Calculated properties

NbWS3Te (P3m1, #156)
functional: PBE+D3(BJ)
lowest optical-branch frequency at the BZ center (negative for an imaginary mode): 28.70 cm-1

Sn3HfO8 (P-42m, #111)
functional: DFT (r2SCAN)
lowest optical-branch frequency at the BZ center (negative for an imaginary mode): -166.5 cm-1
one-third of the trace of the high-frequency dielectric tensor: 4.676
directionally averaged long-wavelength refractive index: 2.163

Ca2Sr2Sb2O (Imm2, #44)
functional: DFT (PBE)
lowest optical-branch frequency at the BZ center (negative for an imaginary mode): 62.46 cm-1

HgSiO3 (C2/m)
functional: DFT (PBE)
lowest optical-branch frequency at the BZ center (negative for an imaginary mode): -51.91 cm-1

Pd4B3 (C2/c, #15)
functional: SevenNet-0 (machine-learned potential)
lowest optical-branch frequency at the BZ center (negative for an imaginary mode): 42.52 cm-1

AlGaIn2O6 (P-6m2, #187), under biaxial strain of +2% in the (11-20) plane
functional: DFT (PBEsol)
lowest optical-branch frequency at the BZ center (negative for an imaginary mode): 84.36 cm-1
one-third of the trace of the high-frequency dielectric tensor: 4.324
directionally averaged long-wavelength refractive index: 2.079

Bi3Zr5As (P63/mcm, #193)
functional: MACE-MPA-0 (machine-learned potential)
lowest optical-branch frequency at the BZ center (negative for an imaginary mode): 60.93 cm-1

wurtzite GaSb (P63mc), -1.2% uniaxial strain along [11-20]
functional: PBE+D3
lowest optical-branch frequency at the BZ center (negative for an imaginary mode): 73.69 cm-1

Ge2Bi2Se2Te3 (Cm, #8)
functional: PET-MAD-S 1.6 (machine-learned potential)
lowest optical-branch frequency at the BZ center (negative for an imaginary mode): -106.6 cm-1

SnAl2 (I4/mmm, #139)
functional: PET-OMAD-S (machine-learned potential)
remark: doubtful: it relaxed to a cell whose proportions differ from the given one's by over 8%
lowest optical-branch frequency at the BZ center (negative for an imaginary mode): 45.97 cm-1

GaBN2 (R3m)
functional: PET-OMAD-S (machine-learned potential)
lowest optical-branch frequency at the BZ center (negative for an imaginary mode): 260.7 cm-1

SnNb2Sr3O9 (P-3m1, #164)
functional: SevenNet-l3i5 (machine-learned potential)
lowest optical-branch frequency at the BZ center (negative for an imaginary mode): -116.4 cm-1

Ni2Co4Hf3Si6 (Fmmm, #69)
functional: PET-OMat-S (machine-learned potential)
lowest optical-branch frequency at the BZ center (negative for an imaginary mode): 87.13 cm-1

Pd2Si (Fm-3m, #225)
functional: MACE-MPA-0 (machine-learned potential)
lowest optical-branch frequency at the BZ center (negative for an imaginary mode): 174.4 cm-1

ZnCdS2 (P3m1, #156), (11-20) biaxial strain, ε_∥ = -3%, ε_⊥ = 0
functional: PET-OMAD-S (machine-learned potential)
lowest optical-branch frequency at the BZ center (negative for an imaginary mode): 41.99 cm-1

Hg2SSe (R-3m)
functional: PET-OMat-S (machine-learned potential)
lowest optical-branch frequency at the BZ center (negative for an imaginary mode): -116.7 cm-1

GaScO3 (C2/c, #15)
functional: MACE-MPA-0 (machine-learned potential)
lowest optical-branch frequency at the BZ center (negative for an imaginary mode): 53.96 cm-1

HfSiC2 (P63mc, #186), under biaxial strain of -0.8% in the (0001) plane
functional: DFT (PBEsol)
lowest optical-branch frequency at the BZ center (negative for an imaginary mode): 39.93 cm-1

TiTaSi2 (Pmmm, #47)
functional: PET-OMat-S (machine-learned potential)
lowest optical-branch frequency at the BZ center (negative for an imaginary mode): -58.51 cm-1

BiTeBr (Pnma, #62)
functional: r2SCAN+D3(BJ)
lowest optical-branch frequency at the BZ center (negative for an imaginary mode): 18.38 cm-1

AlNa2BC2 (P-6m2, #187), external pressure of 4 GPa
functional: DFT-LDA
remark: doubtful
lowest optical-branch frequency at the BZ center (negative for an imaginary mode): 133.4 cm-1

γ-TiH (P42/mmc)
functional: DFT (PBEsol)
lowest optical-branch frequency at the BZ center (negative for an imaginary mode): 195.5 cm-1

CuCdO2 (P4/mmm, #123)
functional: MACE-MPA-0 (machine-learned potential)
lowest optical-branch frequency at the BZ center (negative for an imaginary mode): -141.8 cm-1

Hf2SiN4 (Imma, #74)
functional: MACE-MPA-0 (machine-learned potential)
lowest optical-branch frequency at the BZ center (negative for an imaginary mode): 68.95 cm-1